Computed values

Nb6GaGe (niobium gallium germanide) in Pm-3 by r²SCAN -> atomic volume 17.1 Å³/atom